{"compound": "GeBi2Te4", "system": "sheet, -1.6% biaxial strain in its plane", "method": "HSE06@PBE", "remark": "doubtful", "electron affinity [eV]": 4.2}
{"compound": "Al2NP", "space_group": "P3m1", "method": "DFT-PBEsol", "remark": "doubtful", "elastic constant C44 [GPa]": 48.90, "Poisson's ratio (Hill average)": 0.350, "Vickers hardness (empirical estimate) [GPa]": 5.866, "longitudinal speed of sound in a polycrystal [km/s]": 7.832, "transverse speed of sound in a polycrystal [km/s]": 3.759, "elastic Debye temperature [K]": 510.9}
{"compound": "Zn3GeTe", "space_group": "Pmmm", "method": "PBE+SOC", "calculated band gap [eV]": 0.0}
{"compound": "La2FeAlO6", "space_group": "P4/mmm", "system": "at 3 GPa", "method": "PET-OMat-S (machine-learned potential)", "volume [Å³/atom]": 11}